clean (0001) surface of cobalt in comparison with amorphous SiO2 bearing 4.1 OH per square nanometer, initial uptake of trichloro(cyclopentadienyl)hafnium with no inhibitor, precursor pressure of 10 Pa / transition-state theory on rev-vdW-DF2//r²SCAN+rVV10 (no better than guessing on published processes) (remark: this method missed its lab check on sticking probabilities; first steps on ideal surfaces, not a film's selectivity; one patch of a glass that a learned potential made; the slab has a lower form; this approach missed its lab check on selectivity; uptake on Co(0001) may be too high; uptake on SiO2 may be too low) / decadic logarithm of the uptake rate ratio r(Co(0001))/r(SiO2) at 150 °C 2.3 / decadic logarithm of the uptake rate ratio r(Co(0001))/r(SiO2) at 250 °C 3.0